[r²SCAN] AlN (F-43m), (110) surface, 4.6 Å film: electron affinity = 3.33 eV; vs experimental value: AlN (wurtzite, P63mc): electron affinity = 1.9 eV (298 K)
[r²SCAN] Pb3Se2Te (C2/c), (0 1 0) surface plane, 19.8 Å thick film: electron affinity = 4.16 eV
[PBE] α-SnS (Pnma), (110) surface, 5.7 Å film: electron affinity = 4.33 eV; vs experimental value: SnS (Pnma): electron affinity = 3.65 eV (single crystal, 300 K, XPS and IPES)
[PBE] ordered Bi2Se0.5Te2.5, neutral Te monovacancy (site 2 of 3) in a sheet, 20 atoms per supercell (remark: doubtful): electron affinity = 4.34 eV
[HSE06@PBE] Li2SnN2 (P-3m1), (10-11) surface, 10.0 Å film: electron affinity = 2.05 eV
[PBE+D3(BJ)] Sb2Se3 (Pnma), sheet, 2 layers: electron affinity = 4.20 eV; vs experimental value: Sb2Se3 (Pnma): electron affinity = 4.15 eV
[PBEsol+D3(BJ)] tetragonal GeS2 (I-42d), (110) surface, 9.8 Å film: electron affinity = 4.64 eV
[PW91] BiSbTe3, sheet: electron affinity = 4.11 eV
[PBE] ZnBeO2 (I-42d), (1 1 0) surface plane, 9.1 Å thick film: electron affinity = 3.64 eV
[PBE] ordered InSe0.5S0.5, Te incorporated on the Se sublattice in a sheet, 1 in every 9 substituted (remark: doubtful): electron affinity = 4.44 eV
[PBE] wurtzite gallium antimonide (P63mc), (11-20) surface plane, 6.5 Å thick film: electron affinity = 4.25 eV; vs experimental value: GaSb (F-43m): electron affinity = 4.06 eV (approximate value)
[r²SCAN] lanthanum yttrium oxide (LaYO3) (P-3m1), (11-20) surface plane, 7.5 Å thick film: electron affinity = 1.03 eV